{"compound": "L12 NbRh3", "system": "(110) biaxial strain, ε = +1.5%", "method": "PET-OMat-S (machine-learned potential)", "remark": "without LO-TO splitting", "highest Γ-point phonon frequency [cm⁻¹]": 209}